Formula & Space group & System & Method & Surface energy [J m-2] \\
\hline
rhombohedral bismuth arsenide & R3m, #160 & (11-20) face & r2SCAN+D4 & 0.70 \\
triclinic Sn15CH64 & P1, #1 & (10-2) face & r2SCAN+rVV10 & 0.09 \\